First-principles data

| compound | space group | functional | PV cell efficiency (lamp illumination) [%] | J–V curve fill factor under lamp irradiation [%] | short-circuit responsivity under the lamp spectrum [mA/W] | PV cell open circuit voltage under lamp irradiation [V] |
|---|---|---|---|---|---|---|
| Sc2Se2S | C2/m | a photovoltaic cell's simulation (drift-diffusion, with HSE06's gap and AMSET on r2SCAN's bands) | 1.35 | 65 | 51 | 0.40 |